* Al2NP [#26]: PBEsol (remark: doubtful) mean high-frequency relative permittivity 7.850, average lattice thermal conductivity at 300 K 50.39 W m⁻¹ K⁻¹, Tr(κL)/3 at 300 K with zero isotopic mass variance 50.40 W m⁻¹ K⁻¹, directionally averaged long-wavelength refractive index 2.802
* Fr5HBr4 [I4/m]: r²SCAN mean high-frequency relative permittivity 2.611, directionally averaged long-wavelength refractive index 1.616, extraordinary minus ordinary refractive index -0.003
* CaBiAsO6 [#149]: LDA mean high-frequency relative permittivity 4.253, directionally averaged long-wavelength refractive index 2.062, extraordinary minus ordinary refractive index -0.337
* Cs2KInBr2Cl2 [P2/m]: r²SCAN mean high-frequency relative permittivity 2.839, directionally averaged long-wavelength refractive index 1.685
* KCu2BiCl6 [#148]: r²SCAN mean high-frequency relative permittivity 3.568, directionally averaged long-wavelength refractive index 1.889, extraordinary minus ordinary refractive index -0.325
* Na2GeN2 [I4/mmm]: LDA (remark: doubtful) mean high-frequency relative permittivity 4.292, directionally averaged long-wavelength refractive index 2.072
* Fr2Na3Br4Cl [#12]: PBEsol mean high-frequency relative permittivity 2.845, directionally averaged long-wavelength refractive index 1.687
* In2Te5 [I4/m], -4.5% biaxial strain in the (001) plane, other dimensions held: HLE16 mean high-frequency relative permittivity 11.93, directionally averaged long-wavelength refractive index 3.454
* KTlPdCl3Br [#6]: PBEsol mean high-frequency relative permittivity 3.510, directionally averaged long-wavelength refractive index 1.873
* Cd2Zn4S2TeSe3 [C2]: r2SCAN+D3(BJ) mean high-frequency relative permittivity 6.416, directionally averaged long-wavelength refractive index 2.533
* Ca2MgSe3 [#71]: PBEsol mean high-frequency relative permittivity 6.158, directionally averaged long-wavelength refractive index 2.482
* Ba2BeN2 [#139], [100] axis strained uniaxially by -0.75%: r²SCAN (remark: doubtful) mean high-frequency relative permittivity 5.757, directionally averaged long-wavelength refractive index 2.399
* Cs2SnZn2Te4 [#12]: PBEsol (remark: doubtful) mean high-frequency relative permittivity 8.730, directionally averaged long-wavelength refractive index 2.955
* LaMoN3 [Pmc21], +1.6% uniaxial strain along [010]: PBEsol (remark: doubtful) mean high-frequency relative permittivity 14.38, directionally averaged long-wavelength refractive index 3.792
* Sc2AlF9 [#164]: r2SCAN+D3(BJ)-ATM mean high-frequency relative permittivity 2.046, directionally averaged long-wavelength refractive index 1.431, extraordinary minus ordinary refractive index 0.001
* K2ScTlI6 [R3]: r2SCAN+D3(BJ)-ATM mean high-frequency relative permittivity 3.810, directionally averaged long-wavelength refractive index 1.952